Task: estimate the HSEsol result for CuIn4(001) [#125] (5.8 Å thick film) (remark: doubtful: it includes the strain energy of another functional's geometry).
Answer: γ_surf 0.5 J/m2

Task: estimate the PBEsol result for TiCo5Al4(101) [#123] (5.6 Å thick film).
Answer: γ_surf 3.0 J/m2

Task: estimate the PET-MAD-S 1.6 (machine-learned potential) result for HgZn3SSe3(010) [#8] (4.0 Å thick film).
Answer: γ_surf 0.3 J/m2

Task: estimate the vdW-DF-C09 result for β-NaBH4(110) [#137] (9.0 Å thick film) (remark: doubtful: it includes the strain energy of another functional's geometry).
Answer: γ_surf 0.3 J/m2